## Nb2 S8 Ti1 V1 in P3̄m1, trigonal
rVV10 results
total magnetic moment per atom: 0.09 Bohr magnetons per atom

## Co1 Ge1 La1 in P4/nmm, tetragonal, -2.25% biaxial strain in the (001) plane, other dimensions held
HSE06 results
total magnetic moment per atom: 0.14 Bohr magnetons per atom

## MnPtCoSn in F-43m
LDA results
total magnetic moment per atom: 1.28 Bohr magnetons per atom

## Am1 I2 in P2₁/c, monoclinic
HISS results
total magnetic moment per atom: 2.33 Bohr magnetons per atom